Calculated properties

Q: What does r2SCAN+rVV10 give for a single Au atom adsorbed at an A-type, square-microfaceted step of Ir(111)?
A: The first-neighbor distance to Ir at the foot of the step is 2.71 Å, the QTAIM charge at the foot of the step is -0.11 e and the magnitude of the Hirshfeld spin moment at the step's foot is 0.00 μ_B.

Q: What does r2SCAN+rVV10 give for a single Co adatom on Mo(110) with 0.25 ML Ir substituted into the top layer (remark: the added element's arrangement is assumed)?
A: The shortest distance to an Ir atom at the most stable adsorption site is 2.39 Å, the adatom z coordinate at its ground-state site, with the clean surface's topmost atom at z = 0 is 1.54 Å, the Bader charge q in the most favorable site is -0.08 e and the absolute value of the Hirshfeld-projected spin moment on the adatom, most stable site is 2.00 μ_B.